Simulation summary

Li4Sr3Ge2N6 (C2/m) by HSEsol -> E_f -0.66 eV per atom
RbYO2 (P63/mmc, hexagonal) by r2SCAN -> magnetization M 0.00 μB per atom
NaFe(AsO4)(OH) (Cc, monoclinic) by r2SCAN+U -> calculated direct band gap 3.01 eV
K3TaTe4 (I-43m, cubic) by PBE -> E_f -0.78 eV per atom
Rb2TeS2 (C2/c, monoclinic) by r2SCAN -> D_calc 3.62 g cm⁻³, energy relative to competing phases 21 meV per atom, atomisation energy per atom 2.89 eV per atom
MnVO(PO4) (C2/c) by r2SCAN+U (remark: the magnetic order is undecided) -> magnetization M 0.88 μB per atom
PdPtF6 (P-31c, trigonal) by PBE -> D_calc 6.23 g cm⁻³, energy relative to competing phases -67 meV per atom, atomisation energy per atom 3.31 eV per atom
NaAg2F6 (C2/c, monoclinic) by r2SCAN -> D_calc 4.86 g cm⁻³, energy relative to competing phases 61 meV per atom, atomisation energy per atom 2.99 eV per atom
ordered PtSn0.5Si0.5 (Pmmn, orthorhombic), compare: mixture by RPBE against the same mixture -> energy above the competing-phase mixture (RPBE) 24 meV per atom
double perovskite Cs2NaEuF6 by r2SCAN -> D_calc 4.89 g cm⁻³, energy relative to competing phases -35 meV per atom, atomisation energy per atom 4.38 eV per atom
Na3Ni2OsO6 (C2/m, monoclinic) by r2SCAN -> D_calc 6.21 g cm⁻³, energy relative to competing phases -25 meV per atom, atomisation energy per atom 4.62 eV per atom
CuInCr4Se8 (F-43m, cubic) by r2SCAN -> magnetization M 0.86 μB per atom
KCaBi (P4/nmm, tetragonal) by r2SCAN+rVV10 -> bulk elastic modulus 19 GPa
Lu2TeO6 (P2/c, monoclinic) by r2SCAN -> calculated direct band gap 3.03 eV
MoCr4GaSi2 (I4/mcm, tetragonal) by r2SCAN -> average volume per atom 13.8 Å^3/atom
NaLiSi3O7 (Cc, monoclinic) by r2SCAN -> D_calc 2.50 g cm⁻³, energy relative to competing phases 16 meV per atom, atomisation energy per atom 5.87 eV per atom
Lu3InB (Pm-3m) by r2SCAN -> average volume per atom 23.4 Å^3/atom
Lu4Sn3O12 (P-1, triclinic) by an optimally tuned hybrid with spin-orbit coupling -> calculated band-gap energy 5.01 eV
Bi2Cd3O6 (P-1, triclinic) by r2SCAN -> magnetization M 0.00 μB per atom
Rb2NiP2 (Cmcm, orthorhombic) by r2SCAN -> E_f -0.31 eV per atom
KInMo2O8 (R-3) by r2SCAN -> E_f -2.11 eV per atom
Sr6NiCdSn (Immm) by r2SCAN -> maximum local magnetic moment 0.27 μB, saturation magnetic polarisation J_s 0.00 T, Fermi-level spin polarization magnitude 1 %, ferromagnetic stabilization energy relative to the lowest competing magnetic order -5 meV per magnetic atom
NpPt15Al4 (P4/mmm, tetragonal) by PBEsol (remark: the magnetic order is undecided) -> maximum local magnetic moment 2.65 μB, saturation magnetic polarisation J_s 0.00 T, Fermi-level spin polarization magnitude 0.0 %, ferromagnetic stabilization energy relative to the lowest competing magnetic order -1 meV per magnetic atom
Cs2PbHgTe4 (I-42m) by r2SCAN+rVV10 -> rigidity modulus 9 GPa, Young's modulus E 24 GPa